Calculated properties

| Formula | Space group | Case | Functional | Remark | Result |
|---|---|---|---|---|---|
| hexagonal TiPdGe | P6̄2m | DFT-r2SCAN optimised crystal structure | DFT-r2SCAN | - | ρλ along the a axis at constant λ 65.1 ×10⁻¹⁶ Ω m²; ρλ along the c axis at constant λ 41.3 ×10⁻¹⁶ Ω m²; product of bulk resistivity and electron mean free path ρ0λ (constant λ, conductivity averaged over directions) 54.6 ×10⁻¹⁶ Ω m² |
| HI* on Al-terminated θ-CuAl₂(001) | - | - | rev-vdW-DF2 | some starts fell apart, so it may be short-lived | adsorbate I–H bond length 1.67 Å |
| electron-induced heterolytic cleavage CH₂=NH → HCNH⁺ + H⁻ in the gas phase | - | parent molecule: methanimine | CCSD(T)//ωB97X-D3(BJ) | not checked against measurements | thermochemical threshold at 0 K 10.36 eV |
| polar orthorhombic (Pca21) Hf0.5Zr0.5O2 with Ti on 9.38% of the cation sites | - | stress-free, one quasi-random Zr15Hf14Ti3O64 cell, uniform polarization reversal with oxygen crossing the cation planes, through Pbcm | r²SCAN+rVV10 | - | volume per cation at the transition state 32.31 Å³; theoretical bandgap energy (at the transition state) 3.5 eV |
| β-Si3N4(0001) with 6.0 Si-H and 6.0 NH per nm² | - | band of the Si-H stretch of SiH bonded to three N (9 modes per cell), cell covering 1.5 square nanometres | r²SCAN+rVV10 | not checked against measurements | IR band intensity per simulation cell (electric field along the surface normal) 310 km/mol |
| third transition state in the aqueous cleavage of the Si-Si bond of Si(OSiH3)(SiH3)(OH)-SiH3 (a cluster model of silicon with oxygen) by HF2⁻ | - | 3 further explicit waters, etchant at 1 mol/L, associative path; at this point: H transfer | ωB97M-V/SMD//B3LYP-D4 | - | IAO atomic charge at the Si centre 1.58 e; intrinsic atomic orbital (IAO) charge of the departing silicon -0.16 e |
| hexagonal CaZn₅ | P6/mmm | (101̄1) surface orientation, [1̄21̄0] transport direction, no grain boundaries, purely diffuse surface scattering | r²SCAN + a Boltzmann size-effect model | not checked against measurements; its bulk resistivity comes from a calculation that missed its lab check | 295 K resistivity of a square nanowire, 5 nm × 5 nm cross-section 29.1 micro-ohm cm; 295 K resistivity of a square nanowire, 10 nm × 10 nm cross-section 22.3 micro-ohm cm; 295 K resistivity of a square nanowire, 20 nm × 20 nm cross-section 18.5 micro-ohm cm |
| otherwise clean Si(001)-(2×1) with one Ga substituent in the nearest equivalent top site unbonded to the site | - | reaction H* + H* → H2(g) (recombinative desorption) at the two atoms of one dimer (Si-H and Si-H), cell cross-section 2.36 nm² parallel to the surface | transition-state theory on HSE06-D3(BJ)//r²SCAN+rVV10 | r2SCAN+rVV10 missed its lab check on barriers | log10 of the rate coefficient for crossing the barrier, in s⁻¹, at 400 °C -4.9; log10 of the rate coefficient for crossing the barrier, in s⁻¹, at 600 °C -0.7; log10 of the rate coefficient for crossing the barrier, in s⁻¹, at 800 °C 1.9; log10 of the rate coefficient for crossing the barrier, in s⁻¹, at 1000 °C 3.8 |